DFT results

When the gas-phase reaction MoO2Br2 + Si(OOH)(OSiH3)3 → MoO(OOSi(OSiH3)3)(OH)Br2 (second reactant: a molecular model of a hydroperoxide; surface modeled: silica) is calculated with r2SCAN-D4//ωB97X-D3(BJ) (remark: not checked against measurements; the new group bends back onto the metal, which a surface may not allow), the ΔrH(298 K) is -32.5 kJ mol⁻¹. When Ir(CH2CHCH2)(CO)/Ir(111) is calculated with rev-vdW-DF2, the total net Bader charge summed over the adsorbate atoms is 0.06 e, the Δφ on adsorption at 1.03 nm² per adsorbate is -0.84 eV and the top harmonic vibrational frequency of the adsorbed species is 3116 cm⁻¹. When the complex formed by interstitial fluorine and a gallium monovacancy in wurtzite GaN in P63mc (charge -1, spin 1/2, about C1 symmetry) is calculated with PBEsol on HSE06 geometries, the combined contribution of all fluorine atoms to the net spin magnetisation is 0.03 electrons, the combined contribution of all gallium atoms to the net spin magnetisation is 0.01 electrons and the combined contribution of all nitrogen atoms to the net spin magnetisation is 0.96 electrons. When one impact of a neutral 5 eV Ar atom on graphite(0001) (incident at 60° from the normal, on a line that passes 1.80 Å from C at the top and 0.95 Å from C at the top, slab at 0 K) is calculated with r2SCAN molecular dynamics (remark: the total energy wasn't well conserved; the error in the total energy is over a tenth of the energy lost; one trajectory, not a mean), the final kinetic energy of the remaining atoms after 239 fs is 0.96 eV, the potential energy change at the end of the simulation (239 fs) is 0.09 eV and the final energy loss to the surrounding solid through damping after 239 fs is 0.34 eV. When the reaction AlCpI2* → AlI2* + (Cp)* on Al-terminated γ-TiAl(110) is calculated with harmonic transition-state theory on RPBE//rev-vdW-DF2 (remark: no saddle was found on the path), the log10 kf(200 °C) in s⁻¹ is 9.3, the log10 kf(300 °C) in s⁻¹ is 10.2, the log10 kf(400 °C) in s⁻¹ is 10.8, the lg(k_rev/s⁻¹) at 300 °C, site-normalised, unit coverages is 5.8 and the log10 of the reactive sticking coefficient at 300 °C is -2.6. We ran ωB97M-V/SMD//B3LYP-D4 on the aqueous reaction between Si(NH2)3(N(CH3)(SiH3)) and HF yielding SiH3(NHCH3) plus SiF(NH2)3 (undissociated molecules at 1 mol/L in pure water, no explicit solvent) (remark: checked against only a few measurements; the continuum hydrates HF too weakly) and found that its reaction free energy at 25 °C is -94.9 kJ mol⁻¹ and its Eel(products) − Eel(reactants) is -81.2 kJ mol⁻¹. When W_5 cluster adsorbed on Cu(111) (lowest form found, unreacted with the surface) is calculated with r2SCAN+rVV10 (remark: this method missed its lab check), the Eb/n relative to isolated adatoms (positive = attractive) is 2.56 eV, the E_f/atom, referenced to the bulk metal is 2.65 eV, the average binding energy per atom of the supported cluster, free-atom reference (positive = bound) is 5.70 eV and the E_3 + E_2 − EN (adsorbed clusters, N the total number of atoms) is 3.13 eV. When the reaction Ru(tmm)(CO)3 → Ru(tmm)(CO)2* + CO (Ru(tmm)(CO)3 = tricarbonyl(trimethylenemethane)ruthenium) on amorphous HfO2 surface with an OH density of 6.7 nm⁻² (1.19 nm² cell, gas at 10 Pa) is calculated with transition-state theory on HSE06-D3(BJ)//r2SCAN+rVV10 (remark: r2SCAN+rVV10 missed its lab check on sticking probabilities; one patch of a glass that a learned potential made; with estimated vibrations), the log10 of the site-normalized net reaction rate in s⁻¹ at 150 °C, with competing channels neglected is -9.7, the log10 of the site-normalized net reaction rate in s⁻¹ at 250 °C, with competing channels neglected is -7.9, the log10 of the site-normalized net reaction rate in s⁻¹ at 350 °C, with competing channels neglected is -6.7 and the log10 of the site-normalized net reaction rate in s⁻¹ at 450 °C, with competing channels neglected is -5.8.